| compound | case | functional | remark | result |
|---|---|---|---|---|
| gaseous TiF4(py)⁻ | doublet, in loosely held pieces, anion of: tetrafluoro(pyridine)titanium | ωB97X-D3(BJ) | - | stockholder (Hirshfeld) charge on Ti 0.49 e; lowest F Hirshfeld atomic charge -0.35 e; highest q_Hirshfeld among the F atoms -0.33 e; Ti Hirshfeld spin population 0.91; spin population (Hirshfeld) of each fluorine atom 0.02 |
| amorphous In-Ga-Zn oxide (In:Ga:Zn = 2:1:2) | O atom (bonded to 2 In and 2 Zn at 1.90 to 2.29 Å), defect-free, quenched sample 1 | HSE06 on r²SCAN geometries | such values missed their lab check; a learned potential made the glass | nuclear quadrupole coupling constant C_Q of ¹⁷O 2.20 MHz |
| amorphous InGa₃Zn₂O₈ with an amorphous Al₂O₃ overlayer | Al atom (bonded to 4 O at 1.75 to 1.78 Å; 4.2 Å into the amorphous Al2O3 from the interface) in a stack | r²SCAN ΔSCF on HSE06 geometries | atoms' shifts narrowly missed their lab check; one small model of the interface; the frozen core made Al's shifts 12% off in test molecules | Al 2p core-level shift with respect to the mean binding energy in the a-Al₂O₃ interior -0.42 eV |
| O solute atom at the [001] symmetric tilt Σ5 (310) grain boundary in face-centred cubic Al | area per solute atom of 1.01 nm² | RPBE | the same calculation in r2SCAN missed its lab check | energy change on moving the solute from an interstitial site in bulk Al to the most stable segregation site -0.13 eV |